Within HSE06, Nb<sub>2</sub>TiO<sub>7</sub> (Cm, No. 8) is found to have a calculated VBM–CBM gap of 3.5 eV.

Within r²SCAN, SnRuCo<sub>2</sub>Sc<sub>4</sub> (R-3m, No. 166) is found to have a highest spin moment in any atom-centred sphere of 1.61 μB.

Tl<sub>3</sub>PO<sub>3</sub>S (P6<sub>3</sub>, No. 173) was studied in r2SCAN+rVV10, where its formation energy per atom equals -1.4 eV per atom.

MoNa<sub>2</sub>Te<sub>4</sub>O<sub>12</sub> (C2/c, No. 15) was studied in HSE06, where its calculated VBM–CBM gap equals 3.7 eV.

SnAuSe<sub>4</sub> (C2/m, No. 12) was studied in r2SCAN+rVV10, where its g(E<sub>F</sub>) equals 0.29 per eV per atom.

AgCa<sub>2</sub>Si (P2<sub>1</sub>/m, No. 11) was studied in r²SCAN, where its width of the hyperbolic region equals 0.13 eV and its interband ε<sub>2</sub> averaged over 800–2500 nm equals 17.

In<sub>4</sub>YBr<sub>7</sub> (C2/m, No. 12) was studied in r2SCAN+rVV10, where its hole mass along the b-axis equals 0.64 m_e, its hole mass 19° off the ab-plane normal equals 1.8 m_e and its m<sub>h</sub> at 19° to [100] equals 3.0 m_e.

NpSc<sub>3</sub>Rb<sub>3</sub>S<sub>8</sub> (R-3m, No. 166) was studied in r2SCAN+rVV10, where its Rb-site V<sub>zz</sub> equals -7.44 ×10²¹ V/m², its electric field gradient asymmetry η at the rubidium nucleus equals 0.65, its unsigned quadrupole coupling constant (QCC) of Rb equals 24.0 MHz, its highest nuclear quadrupole resonance frequency of rubidium equals 12.8 MHz, its Sc-site V<sub>zz</sub> equals 0.46 ×10²¹ V/m² and its electric field gradient asymmetry η at the scandium nucleus equals 0.93.

VRhPdAu (P4mm) was studied in r²SCAN, where its g(E<sub>F</sub>) equals 0.67 per eV per atom.

Within r²SCAN, Sn<sub>4</sub>Ga<sub>3</sub>PdSr<sub>2</sub> (P-4m2, No. 115) is found to have a real part of the dielectric function at 633 nm of -1.5 and an imaginary part of the relative permittivity at 633 nm of 22.

Within r²SCAN, 99Ru Mössbauer spectroscopy of pyrite-type RuSe<sub>2</sub> is found to have a ruthenium isomer shift referenced to metallic ruthenium of -0.56 mm/s, a Mössbauer quadrupole coupling of ruthenium of -0.44 mm/s, a Ru-site V<sub>zz</sub> of -5.68 ×10²¹ V/m² and an electric field gradient asymmetry η at the ruthenium nucleus of 0.00.

Within r²SCAN, SrYAgS3 (Pnma) is found to have a 4d orbital population per Ag atom (occupied states) of 9.8, a band center ε_4d − E<sub>VBM</sub> of occupied Ag states of -3.94 eV, a 4d orbital population per Y atom (occupied states) of 1.8, a 3p orbital population per S atom (occupied states) of 5.0 and a band center ε_3p − E<sub>VBM</sub> of occupied S states of -2.37 eV.

Within r2SCAN+rVV10, GeTe (Pmmn, No. 59) is found to have a band center ε_5p − E<sub>VBM</sub> of occupied Te states of -3.29 eV.

Within r²SCAN, Tc<sub>2</sub>MnTlO<sub>8</sub> (C2/m, No. 12) is found to have a m(Mn) of 3.84 μB and a m(Tc) of -0.11 μB.

Within r²SCAN, ReTb<sub>3</sub>O<sub>7</sub> (Amm2, No. 38) is found to have a C<sub>44</sub> of 83.2 GPa, a C<sub>55</sub> of 61.3 GPa and a C<sub>66</sub> of 92.9 GPa.

Within r2SCAN+rVV10 shifted to the HSE06 gap, C<sub>4</sub>H<sub>4</sub>O<sub>2</sub> (P2<sub>1</sub>, No. 4) is found to have a direct optical absorption onset E<sub>onset</sub> at 1 μm⁻¹ of 5.32 eV, a calculated excess of the optical onset over the energy gap of 0.38 eV, a direct optical absorption onset E<sub>onset</sub> at 10 μm⁻¹ of 5.49 eV, an optical absorption coefficient for vertical transitions at a wavelength of 589 nm of 0.00 per μm and a maximum theoretical PV efficiency for a 0.5-micrometer-thick absorber (direct absorption only) of 0.0 %.

RuPtCuSi (F-43m) was studied in r²SCAN, where its lightness in the CIE L*a*b* color space equals 75, its a* coordinate in CIELAB color space equals 6, its colour coordinate b* equals -1 and its colour coordinate C* (CIELAB) equals 6.

RbRaAsS4 (P21/m) was studied in r2SCAN+rVV10, where its energy above the ground-state hull equals 0.0 meV/atom, its crystal binding energy relative to isolated atoms equals 3.77 eV per atom, its ρ<sub>calc</sub> equals 4.05 g cm⁻³ and its E<sub>form</sub> (SOC) equals -1.216 eV per atom.

IrCoLa<sub>6</sub> (R-3, No. 148) was studied in r²SCAN, where its nearest-neighbour bond length d(La–Co) equals 2.78 Å and its nearest-neighbour bond length d(La–Ir) equals 2.87 Å.

Within r2SCAN+rVV10, C11H15N5S (P-1) is found to have a 2p orbital population per C atom (occupied states) of 2.7, a band center ε_2p − E<sub>VBM</sub> of occupied C states of -5.34 eV, a 1s orbital population per H atom (occupied states) of 0.6, a band center ε_1s − E<sub>VBM</sub> of occupied H states of -5.84 eV, a 2p orbital population per N atom (occupied states) of 3.7 and a band center ε_2p − E<sub>VBM</sub> of occupied N states of -4.15 eV.

Within r²SCAN, Fe<sub>12</sub>CrGe<sub>3</sub> (Pm-3m, No. 221) is found to have a ħω_p (intraband, unscreened) of 4.25 eV, a lowest plasmon energy of 16.92 eV, a quasi-static Q<sub>LSPR</sub> (−ε<sub>1</sub>/ε<sub>2</sub>) at 633 nm of 0.32, a fraction of incident sunlight absorbed by an opaque specimen of 38 %, a luminous transmittance of a 10 nm thick film of 19 % and an interband ε<sub>2</sub> averaged over 800–2500 nm of 34.

Within r²SCAN, CePd5Al2 (I4/mmm) is found to have a Ce 5d partial density of states at the Fermi level per eV per Ce atom of 0.26, a Ce 4f partial density of states at the Fermi level per eV per Ce atom of 2.37, a Pd 4d partial density of states at the Fermi level per eV per Pd atom of 0.14 and an Al 3p partial density of states at the Fermi level per eV per Al atom of 0.25.

Within r2SCAN+rVV10, NaMgBr3 (P-6c2) is found to have a nearest-neighbour bond length d(Mg–Br) of 2.68 Å and a nearest-neighbour bond length d(Na–Br) of 2.92 Å.

Within r²SCAN, In<sub>4</sub>Rh<sub>5</sub>Hf (P4/mmm, No. 123) is found to have an absorption cross section per particle volume (C<sub>abs</sub>/V) for a small sphere immersed in water, 400 to 700 nm of 17 μm²/μm³ and an absorption cross section per particle volume (C<sub>abs</sub>/V) for a small sphere immersed in water, 700 to 1350 nm of 6.9 μm²/μm³.

Within r2SCAN+rVV10, In<sub>2</sub>AgTe<sub>4</sub> (I-4, No. 82) is found to have an imaginary dielectric function ε<sub>2</sub> (interband only) at 3 eV of 7.1 and an imaginary dielectric function ε<sub>2</sub> (interband only) at 5 eV of 9.8.

Within r²SCAN, Cu<sub>3</sub>Sr<sub>2</sub>Ge<sub>5</sub> (Ibam, No. 72) is found to have a real part of the dielectric function at 633 nm of -0.53 and an imaginary part of the relative permittivity at 633 nm of 16.

alpha-AgMgSb was studied in r²SCAN, where its mean Mg Bader volume equals 7.1 Å³, its mean Ag Bader volume equals 22.8 Å³ and its mean Sb Bader volume equals 37.4 Å³.

Within r2SCAN+rVV10, Tl2SrNpBr8 (P2/m) is found to have an effective hole mass 10° away from the [10−1] direction of 3.1 m_e, an effective hole mass 16° away from the [101] direction of 3.8 m_e and a hole mass along the b-axis of 5.3 m_e.

Within r²SCAN, In<sub>2</sub>Sr<sub>3</sub>GeSi (Imm2, No. 44) is found to have a 5s orbital population per In atom (occupied states) of 1.2, a centre of gravity of the occupied In 5s states with respect to the Fermi energy of -6.07 eV, a 5p orbital population per In atom (occupied states) of 2.5, a centre of gravity of the occupied In 5p states with respect to the Fermi energy of -2.54 eV, a 4s orbital population per Ge atom (occupied states) of 1.5 and a centre of gravity of the occupied Ge 4s states with respect to the Fermi energy of -8.19 eV.

Within r²SCAN, 155Gd Mössbauer spectroscopy of Pt<sub>4</sub>GdLi (F-43m, No. 216) is found to have a Gd isomer shift relative to the SmPd<sub>3</sub> source of 0.42 mm/s and a Mössbauer quadrupole coupling of gadolinium of 0.00 mm/s.

LaCa<sub>2</sub>SbN (P4/mmm, No. 123) was studied in r²SCAN, where its formation energy per atom equals -1.2 eV per atom.

Ca2Cu3AuAs4 (P-4m2) was studied in r²SCAN, where its ħω_p (intraband, unscreened) equals 4.30 eV, its minimum Drude plasma frequency over polarization directions equals 2.42 eV, its lowest plasmon energy equals 14.85 eV, its fraction of incident sunlight absorbed by an opaque specimen equals 48 %, its luminous transmittance of a 10 nm thick film equals 33 % and its width of the hyperbolic region equals 0.51 eV.